Computed values

We ran HSE06 on cubic diamond (carbon) and found that its C–C distance to the 4 nearest C neighbors is 1.53 Å and its C–C stretching force constant for the 4 nearest C neighbors is 15.6 eV/Å².